First-principles data

Crystal; Space group; System; Method; Bader charge of the Co atom in charge state +1 [e]; Bader charge of the Co atom in charge state -1 [e]; Bader charge of the Co atom in charge state -2 [e]
cubic Al3InAs4; P-43m, No. 215; cobalt substitutional on aluminum (Co_{Al}), ordered alloy; DFT-r2SCAN; 0.44; 0.59; 0.37